First-principles data

Q: What does r²SCAN with HSE06 band edges give for a Se atom occupying an As lattice site in monoclinic CoAs2 (4e site (0.35, 0.63, 0.13))?
A: The (+/0) level relative to the valence band maximum is 0.27 eV and the (+/0) level's depth below the conduction band minimum is 0.01 eV.

Task: estimate the r²SCAN+rVV10 with HSE06 band edges result for Li on Mg's site in MgHg3Te4 (P-43m).
Answer: (0/-) level relative to the valence band maximum 0.03 eV and (0/-) level's depth below the conduction band minimum 0.74 eV